First-principles data

1. intermediate in the aqueous cleavage of the Si-P bond of SiH2(OH)-PH2 (a cluster model of phosphorus-doped silicon) by HF, 3 further explicit waters, etchant at 1 mol/L, associative path; at this point: adduct: B3LYP-D4/C-PCM Si–P(leaving group) distance 2.288 angstrom, new Si–F bond length 1.802 angstrom, angle θ between the newly formed bond and the bond to the leaving group (LG) 88 degrees
2. first transition state in the aqueous cleavage of the Si-P bond of SiH2(OH)-PH2 (a cluster model of phosphorus-doped silicon) by water, 3 further explicit waters, in pure water, associative path; at this point: Si-O forms and 3 H transfers: B3LYP-D4/C-PCM Si–P(leaving group) distance 2.300 angstrom, modulus of the imaginary frequency ω<sub>i</sub> 514 cm-1, internuclear distance of the nascent Si–O bond 1.785 angstrom, angle between the forming bond and the leaving-group bond 92 degrees